Simulation summary

When one P atom replacing Si at a (6,2) stacking fault (double Shockley type) on the (0001) plane of SiC (P63mc) (4H polytype, Zhdanov numbers counted towards the Si face, charge +1) is calculated with PBEsol on rescaled r²SCAN geometries (VASP) (remark: not checked against measurements; uncertain by about 0.01 eV from the potential step across the fault), the energy change on moving the guest from a bulk cubic site on its lower-energy side of the polar fault to the site nearest the fault plane (negative if bound) is 0.100 eV and the energy change on moving the guest from a bulk cubic site on its lower-energy side of the polar fault to the lowest-energy site near the fault (negative if bound) is 0.038 eV.